Simulation summary

scheelite F<sub>4</sub>LiY(001) surface, 13.3 Å slab by vdW-DF-cx -> ionization energy 8.68 eV
CaMg<sub>2</sub>S<sub>3</sub> (calcium magnesium sulfide) (#71), (010) surface, 10.8 Å slab by HISS -> ionization energy 6.17 eV